Computed values

Ce2NiGa10 (I4/mmm), (101) surface, ending in Ga over Ga, Ga, Ga and Ce by DFT-r2SCAN → outward relaxation of surface Ga atoms relative to the slab center -0.23 Å
BaCa2Sb2(0001) surface (P-3m1), terminated by Ca over Sb by r2SCAN+rVV10 → outward relaxation of surface Ca atoms relative to the slab center -0.06 Å
TbZrSb(103) surface (I4/mmm), terminated by half a layer of Zr over Sb by r2SCAN+rVV10 → outward relaxation of surface Zr atoms relative to the slab center -0.24 Å
Sr3MgGe2(010) surface (Ibam), terminated by Sr over Ge by DFT-r2SCAN → outward relaxation of surface Sr atoms relative to the slab center -0.13 Å